Simulation summary

Calculations on Ni3Ta2S8 (space group Pbam) with HSE yield a calculated direct band gap of 1.18 eV and a calculated band gap in the presence of spin-orbit coupling of 1.03 eV.
Calculations on Ta6TeSe2 (space group C2/m) with r2SCAN+D4 yield a formation energy from the elements of -0.4 eV per atom.
With r2SCAN+rVV10, we obtain for HgAs2 (space group P-3m1) (no spin) a formation energy from the elements of 0.0 eV per atom.
Calculations on åkermanite-type MnBa2Ge2O7 with r²SCAN yield an elongation of the Wulff polyhedron of 1, a flatness of the Wulff polyhedron of 1.27, a percentage of total facet area from the dominant form in the equilibrium morphology of 39 %, a weighted surface energy γ̄ (Wulff shape) of 0.87 J m-2, a formation energy of a 5 nm nanoparticle of -2.307 eV per atom and a particle sphericity from the Wulff construction of 0.95.
With r²SCAN, we obtain for a (010)-oriented surface of Hf4CrCa23O32 (space group P2/m) a surface energy γ of 0.8 J m-2.
With r2SCAN+rVV10, we obtain for HgRuEr4 (space group F-43m) a mass per unit volume of 11.13 g/cm3, an energy relative to competing phases of 12 meV per atom and a density of states at the Fermi level of 0.68 per eV per atom.
Calculations on AgRuS2O8 (space group C2/m) with r²SCAN yield a bulk elastic modulus of 53 GPa.
With r2SCAN+rVV10, we obtain for CdMg4Te5 (space group P3m1) a static relative permittivity εr screening a point charge of 7.8.
Measurements on SiTe (amorphous) find an optical gap of 1.24 eV (mobility edge to mobility edge transition, pump-probe reflectivity). With HSE, we obtain for SiTe (space group Cmc2_1) a calculated band-gap energy of 1.0 eV.
With HSE, we obtain for FeBiSr2S5 (space group Pnma) a calculated band-gap energy of 2.1 eV.
Calculations on a (130)-oriented surface of AlNb3N (space group Cmcm) with r²SCAN yield a surface energy γ of 1.9 J m-2.
With r²SCAN, we obtain for a (010)-oriented surface of VZrO4 (space group P2/c) an adsorption energy E_ads of H2O on a surface metal or metalloid cation of -1.04 eV, an adsorption energy E_ads of NH3 on a surface metal or metalloid cation of -1.16 eV and a ΔΔE_ads(H2O − NH3) at a metal/metalloid ion site of 0.12 eV.
Calculations on SiS2 (space group P21/c) with G0W0 with the Bethe-Salpeter equation (from r2SCAN) (remark: estimated for the indirect exciton, with the direct one at 4.60 eV) yield a calculated G0W0+BSE optical gap of 4.38 eV.
With r²SCAN, we obtain for KPO2NH (space group R-3) an average volume per atom of 13 A^3/atom.
With r²SCAN, we obtain for TaGaSrBaO6 (space group F-43m) a mass per unit volume of 7.47 g/cm3, an energy relative to competing phases of 8 meV per atom and a cohesive energy (E_coh) of 6.19 eV per atom.
With r2SCAN+U, we obtain for the (10-14) surface of rhodochrosite (MnCO3) (space group R-3c) an E_vac − E_VBM of 6.2 eV.